Calculated properties

1. VSeBr (#12): r2SCAN+rVV10 hole mass mh along the layers 3.8 m₀, DOS effective mass m*_DOS (holes) 3.2 m₀, effective density of states in the valence band at room temperature 1.5e+20 per cm³, energy separation to the next valence band of the same spin 0.38 eV, energy distance to the opposite-spin VBM 0.95 eV
2. Cr2VI6 (C2/m): r2SCAN+U+rVV10 hole mass mh along the layers 0.93 m₀, DOS effective mass m*_DOS (holes) 1.3 m₀, effective density of states in the valence band at room temperature 3.8e+19 per cm³, energy separation to the next valence band of the same spin 0.21 eV, energy distance to the opposite-spin VBM 1.35 eV
3. LiV2F10·2H2O (#1): r2SCAN+U+rVV10 hole mass mh along the layers 6.4 m₀, DOS effective mass m*_DOS (holes) 6.5 m₀, effective density of states in the valence band at room temperature 4.1e+20 per cm³, energy separation to the next valence band of the same spin 2.14 eV, energy distance to the opposite-spin VBM 2.23 eV
4. MgPu2Br6 (#12): r2SCAN+rVV10 hole mass mh along the layers 12 m₀, DOS effective mass m*_DOS (holes) 15 m₀, effective density of states in the valence band at room temperature 1.4e+21 per cm³, energy separation to the next valence band of the same spin 0.00 eV
5. MnVCl6 (P1): r2SCAN+U+rVV10 hole mass mh along the layers 7.0 m₀, DOS effective mass m*_DOS (holes) 6.0 m₀, effective density of states in the valence band at room temperature 3.7e+20 per cm³, energy separation to the next valence band of the same spin 0.09 eV, energy distance to the opposite-spin VBM 1.04 eV
6. CrIrCl6 (#5): r2SCAN+U+rVV10 hole mass mh along the layers 3.3 m₀, DOS effective mass m*_DOS (holes) 2.9 m₀, effective density of states in the valence band at room temperature 1.3e+20 per cm³, energy separation to the next valence band of the same spin 0.14 eV, energy distance to the opposite-spin VBM 0.01 eV
7. TiICl2 (#2): r2SCAN+U+rVV10 hole mass mh along the layers 4.6 m₀, DOS effective mass m*_DOS (holes) 4.6 m₀, effective density of states in the valence band at room temperature 2.5e+20 per cm³, energy separation to the next valence band of the same spin 0.00 eV, energy distance to the opposite-spin VBM 0.67 eV
8. C12H8Eu2N4O14 (#15): r2SCAN+rVV10 hole mass mh along the layers 3.5 m₀, DOS effective mass m*_DOS (holes) 3.4 m₀, effective density of states in the valence band at room temperature 1.6e+20 per cm³, energy separation to the next valence band of the same spin 0.02 eV, energy distance to the opposite-spin VBM 0.03 eV
9. MnInCl6 (#5): r2SCAN+U+rVV10 hole mass mh along the layers 3.4 m₀, DOS effective mass m*_DOS (holes) 2.9 m₀, effective density of states in the valence band at room temperature 1.3e+20 per cm³, energy separation to the next valence band of the same spin 0.77 eV, energy distance to the opposite-spin VBM 0.84 eV
10. MgFeBr4 (C2/m): r2SCAN+U+rVV10 hole mass mh along the layers 2.8 m₀, DOS effective mass m*_DOS (holes) 5.3 m₀, effective density of states in the valence band at room temperature 3.1e+20 per cm³, energy separation to the next valence band of the same spin 0.00 eV, energy distance to the opposite-spin VBM 0.04 eV
11. CoW2Cl10 (#9): r2SCAN+U+rVV10 hole mass mh along the layers 6.1 m₀, DOS effective mass m*_DOS (holes) 6.2 m₀, effective density of states in the valence band at room temperature 3.9e+20 per cm³, energy separation to the next valence band of the same spin 0.00 eV, energy distance to the opposite-spin VBM 0.91 eV
12. LiMoBr6 (#12): r2SCAN+U+rVV10 hole mass mh along the layers 2.6 m₀, DOS effective mass m*_DOS (holes) 4.5 m₀, effective density of states in the valence band at room temperature 2.4e+20 per cm³, energy separation to the next valence band of the same spin 0.00 eV, energy distance to the opposite-spin VBM 0.10 eV
13. Ti2Te2O5F5 (#11): r2SCAN+U+rVV10 hole mass mh along the layers 5.7 m₀, DOS effective mass m*_DOS (holes) 6.0 m₀, effective density of states in the valence band at room temperature 3.7e+20 per cm³, energy separation to the next valence band of the same spin 0.00 eV, energy distance to the opposite-spin VBM 2.27 eV
14. CrPuO6 (#5): r2SCAN+rVV10 hole mass mh along the layers 14 m₀, DOS effective mass m*_DOS (holes) 12 m₀, effective density of states in the valence band at room temperature 1e+21 per cm³, energy separation to the next valence band of the same spin 0.00 eV, energy distance to the opposite-spin VBM 0.35 eV
15. NaGeVSe3 (P21/m): r2SCAN+rVV10 hole mass mh along the layers 0.72 m₀, DOS effective mass m*_DOS (holes) 0.84 m₀, effective density of states in the valence band at room temperature 1.9e+19 per cm³, energy separation to the next valence band of the same spin 0.43 eV, energy distance to the opposite-spin VBM 0.08 eV
16. NaV5Br12 (P1): r2SCAN+U+rVV10 hole mass mh along the layers 11 m₀, DOS effective mass m*_DOS (holes) 9.0 m₀, effective density of states in the valence band at room temperature 6.8e+20 per cm³, energy separation to the next valence band of the same spin 0.01 eV, energy distance to the opposite-spin VBM 0.25 eV
17. HgPuCl6 (#12): r2SCAN+rVV10 hole mass mh along the layers 1.3 m₀, DOS effective mass m*_DOS (holes) 3.6 m₀, effective density of states in the valence band at room temperature 1.7e+20 per cm³, energy separation to the next valence band of the same spin 0.08 eV, energy distance to the opposite-spin VBM 0.18 eV
18. MgCo2Mn4O12 (#5): r2SCAN+U+rVV10 hole mass mh along the layers 3.2 m₀, DOS effective mass m*_DOS (holes) 10 m₀, effective density of states in the valence band at room temperature 8e+20 per cm³, energy separation to the next valence band of the same spin 0.19 eV, energy distance to the opposite-spin VBM 0.44 eV
19. C14H12CoF2O6 (#14): r2SCAN+rVV10 hole mass mh along the layers 8.8 m₀, DOS effective mass m*_DOS (holes) 5.3 m₀, effective density of states in the valence band at room temperature 3e+20 per cm³, energy separation to the next valence band of the same spin 0.00 eV, energy distance to the opposite-spin VBM 0.66 eV
20. Ni(NO3)2·2H2O (P21/c): r2SCAN+U+rVV10 hole mass mh along the layers 2.5 m₀, DOS effective mass m*_DOS (holes) 1.9 m₀, effective density of states in the valence band at room temperature 6.6e+19 per cm³, energy separation to the next valence band of the same spin 0.19 eV, energy distance to the opposite-spin VBM 0.60 eV
21. Cr2S2IBr (#25): r2SCAN+rVV10 hole mass mh along the layers 0.97 m₀, DOS effective mass m*_DOS (holes) 1.2 m₀, effective density of states in the valence band at room temperature 3.2e+19 per cm³, energy separation to the next valence band of the same spin 0.06 eV, energy distance to the opposite-spin VBM 0.15 eV
22. CaMn5Br12 (#12): r2SCAN+U+rVV10 hole mass mh along the layers 1.8 m₀, DOS effective mass m*_DOS (holes) 3.8 m₀, effective density of states in the valence band at room temperature 1.8e+20 per cm³, energy separation to the next valence band of the same spin 0.00 eV, energy distance to the opposite-spin VBM 0.07 eV